According to rVV10, AsOF [P2₁] has a mass density of 3.731 g/cm^3, a mean nearest-neighbour (NN) spacing of 1.833 Å, a unit-cell edge length a of 3.960 Å, a b-axis length of 4.494 Å, a cell length c of 5.525 Å and an interaxial angle β in the conventional cell of 95.64 °.